DFT results

Within one-shot HSE06 on r2SCAN+rVV10 orbitals and geometries, a freestanding (100)-oriented tetragonal ZrO2 (P42/nmc) thin film with a thickness of 8 cation layers (reference cell for hkl: 3.6 × 3.6 × 5.2 Å, O → NH substitutions per face: 1 per 37 Å²) (remark: this method missed its lab check; it may have no barrier to the lower form; sensitive to the arrangement of H; only metastable; the k-mesh can miss a band edge) is found to have an IE from the bulk valence band edge (two-face mean) of 7.27 eV.
an isolated slab with 5 metal-atom layers built from bulk antipolar Pbca HfO2 in the (001) orientation (10.0 x 5.2 x 5.0 Å reference cell for hkl, uncovered surfaces) was studied in one-shot HSE06 on r2SCAN+rVV10 orbitals and geometries (remark: not checked against measurements; the k-mesh can miss a band edge), where its energy from the valence band maximum to the vacuum level (average of both surfaces) equals 7.83 eV, its electron affinity referenced to the mean vacuum level of the two surfaces equals 2.63 eV and its theoretical electronic band gap (counting any surface states) equals 5.20 eV.
a slab model of the orthorhombic Pca21 Hf0.5Zr0.5O2 (101) surface (free-standing, 8 cation layers) (polar axis: c, ordering: alternate Hf and Zr planes, adsorbates per 37 Å²: 2 OH⁻ on positive face, 2 H⁺ on negative face) was studied in one-shot HSE06 on r2SCAN+rVV10 orbitals and geometries (remark: not checked against measurements; it may have no barrier to the lower form; sensitive to the arrangement of H; only metastable; the k-mesh can miss a band edge), where its ionisation energy EI on the P+ side equals 6.53 eV, its ionisation potential at the negatively polarised face equals 5.96 eV, its Eea (positively polarised face) equals 1.78 eV, its EA of the negatively polarized surface equals 1.21 eV and its theoretical electronic band gap (counting any surface states) equals 4.75 eV.